Calculated properties

Al4NiPt7 [Pm] by TM (remark: doubtful: it includes the strain energy of another functional's geometry) => E_mix (ref. Ni2Al and Pt2Al, both Pnma) -8.210 meV per atom